Simulation summary

formula; space group; case; theory; remark; result
Heusler YPd2In; -; r2SCAN-optimized geometry; PBEsol + Boltzmann transport with a constant relaxation time; "the same calculation in r2SCAN missed its lab check on Hall coefficients for a constant mean free path; the lattice has imaginary phonons at 295 K in one or more functionals; the mean Hall coefficient's sign depends on the scattering that is assumed"; ordinary RH at 295 K (low-field limit, negative if electron-like) -0.027 ×10⁻¹⁰ m³/C
hexagonal Pd2As; -; r2SCAN-optimized geometry; LAK + Boltzmann transport with a constant relaxation time; the same calculation in r2SCAN missed its lab check on Hall coefficients for a constant mean free path; "initial slope dρ_H/dB of the ordinary Hall resistivity for B ∥ a at 295 K (negative if electron-like) 0.321 ×10⁻¹⁰ m³/C; low-field ordinary RH (295 K, H ∥ c) 0.193 ×10⁻¹⁰ m³/C; direction-averaged ordinary low-field Hall coefficient RH at 295 K (negative for electrons) 0.278 ×10⁻¹⁰ m³/C"
hcp Cs; -; r2SCAN-optimized geometry; r²SCAN + SOC + Boltzmann transport with a constant mean free path; the same calculation in r2SCAN missed its lab check; "initial slope dρ_H/dB of the ordinary Hall resistivity for B ∥ a at 295 K (negative if electron-like) -7.49 ×10⁻¹⁰ m³/C; low-field ordinary RH (295 K, H ∥ c) -6.81 ×10⁻¹⁰ m³/C; direction-averaged ordinary low-field Hall coefficient RH at 295 K (negative for electrons) -7.26 ×10⁻¹⁰ m³/C"
Au3Cd; Pm-3m; r2SCAN structure; HSE06 + Boltzmann transport with a constant mean free path; the same calculation in r2SCAN missed its lab check; ordinary RH at 295 K (low-field limit, negative if electron-like) -0.586 ×10⁻¹⁰ m³/C
NiCo2S4; Fd-3m; r2SCAN structure; LAK + Boltzmann transport with a constant mean free path; the same calculation in r2SCAN missed its lab check; ordinary RH at 295 K (low-field limit, negative if electron-like) -4.63 ×10⁻¹⁰ m³/C
CaCdSn; P-62m; r2SCAN structure; LAK + Boltzmann transport with a constant mean free path; "the same calculation in r2SCAN missed its lab check; its Fermi surface is small, so slight doping could change this greatly; the mean Hall coefficient's sign depends on the scattering that is assumed"; "initial slope dρ_H/dB of the ordinary Hall resistivity for B ∥ a at 295 K (negative if electron-like) -23.0 ×10⁻¹⁰ m³/C; low-field ordinary RH (295 K, H ∥ c) -197 ×10⁻¹⁰ m³/C; direction-averaged ordinary low-field Hall coefficient RH at 295 K (negative for electrons) -80.9 ×10⁻¹⁰ m³/C"
inverse perovskite Ti3AlN; -; r2SCAN-optimized geometry; r²SCAN + Boltzmann transport with a constant mean free path; "this method missed its lab check; the lattice has imaginary phonons at 295 K in one or more functionals"; ordinary RH at 295 K (low-field limit, negative if electron-like) 4.17 ×10⁻¹⁰ m³/C
Li2BaMg2Ge2; R-3m; r2SCAN-optimized geometry; HSE06 + Boltzmann transport with a constant relaxation time; "the same calculation in r2SCAN missed its lab check on Hall coefficients for a constant mean free path; its Fermi surface is small, so slight doping could change this greatly"; "initial slope dρ_H/dB of the ordinary Hall resistivity for B ∥ a at 295 K (negative if electron-like) -366 ×10⁻¹⁰ m³/C; low-field ordinary RH (295 K, H ∥ c) 673 ×10⁻¹⁰ m³/C; direction-averaged ordinary low-field Hall coefficient RH at 295 K (negative for electrons) -19.9 ×10⁻¹⁰ m³/C"
Heusler Rh2CuSn; Fm-3m; -; PBEsol + Boltzmann transport with electron-phonon scattering; the same calculation in r2SCAN missed its lab check on Hall coefficients for a constant mean free path; "ordinary RH at 295 K (low-field limit, negative if electron-like) 3.20 ×10⁻¹⁰ m³/C; μ_Hall (T = 295 K, e-ph scattering only) 67 cm²/(V s)"
ScPdSn; P-62c; r2SCAN-optimized geometry; LAK + Boltzmann transport with a constant mean free path; "the same calculation in r2SCAN missed its lab check; a component's sign depends on the scattering that is assumed; so anisotropic that a polycrystal's value can lie far from the mean"; "initial slope dρ_H/dB of the ordinary Hall resistivity for B ∥ a at 295 K (negative if electron-like) 0.690 ×10⁻¹⁰ m³/C; low-field ordinary RH (295 K, H ∥ c) -0.571 ×10⁻¹⁰ m³/C; direction-averaged ordinary low-field Hall coefficient RH at 295 K (negative for electrons) 0.270 ×10⁻¹⁰ m³/C"
Ni2ScAl; Fm-3m; r2SCAN structure; HSE06 + Boltzmann transport with a constant mean free path; the same calculation in r2SCAN missed its lab check; ordinary RH at 295 K (low-field limit, negative if electron-like) 1.42 ×10⁻¹⁰ m³/C
Pt5TlSi; P4/mmm; r2SCAN structure; PBEsol + Boltzmann transport with a constant relaxation time; the same calculation in r2SCAN missed its lab check on Hall coefficients for a constant mean free path; "initial slope dρ_H/dB of the ordinary Hall resistivity for B ∥ a at 295 K (negative if electron-like) 5.70 ×10⁻¹⁰ m³/C; low-field ordinary RH (295 K, H ∥ c) 2.30 ×10⁻¹⁰ m³/C; direction-averaged ordinary low-field Hall coefficient RH at 295 K (negative for electrons) 4.56 ×10⁻¹⁰ m³/C"